Simulation summary

Task: estimate the r2SCAN result for As3Ga3In2P2 in Imm2 ((001) in-plane biaxial strain of -1%).
Answer: lowest zone-center optical phonon frequency (negative if imaginary) 50.80 cm⁻¹

Q: What does r2SCAN give for ScInN2 in I41/amd?
A: The lowest zone-center optical phonon frequency (negative if imaginary) is 146.1 cm⁻¹, the directionally averaged lattice thermal conductivity κ_L at 300 K is 14.30 W/(m K), the lattice thermal conductivity perpendicular to the c axis at 300 K is 14.59 W/(m K), the c-axis lattice thermal conductivity at 300 K is 13.72 W/(m K) and the directionally averaged lattice thermal conductivity at 300 K without isotope scattering is 14.31 W/(m K).

Q: What does GAM give for LiScTe2 in P-3m1?
A: The lowest zone-center optical phonon frequency (negative if imaginary) is 82.25 cm⁻¹.

Q: What does HSE06 give for NNb3 in P-6m2 (cell parameters taken from Re3N)?
A: The lowest zone-center optical phonon frequency (negative if imaginary) is -166.0 cm⁻¹.